DFT results

As measured, SiTeTh (tetragonal, P4/nmm) has a density of 7.97 g/cm³ (powder, directly measured). When tetragonal SiTeTh (space group I4/mmm) is calculated with r2SCAN+rVV10, the density is 8.08 g/cc, the energy relative to the most stable decomposition products is 12 meV atom⁻¹, the cohesive energy is 5.61 eV/atom and the DOS(EF) is 0.20 per eV per atom.

When Mn5Fe13Ga7Ge3 (space group Pmm2) is calculated with r2SCAN, the density is 7.90 g/cc, the energy relative to the most stable decomposition products is 38 meV atom⁻¹, the cohesive energy is 3.98 eV/atom and the DOS(EF) is 0.44 per eV per atom.

We ran r2SCAN+rVV10 on tetragonal CdClF3Sr (space group P4/nmm) and found that its density is 5.08 g/cc and its cohesive energy is 4.29 eV/atom.

When tetragonal Ru2Si2Y (space group I4/mmm) is calculated with PBE, the density is 6.89 g/cc, the cohesive energy is 6.26 eV/atom and the DOS(EF) is 0.48 per eV per atom.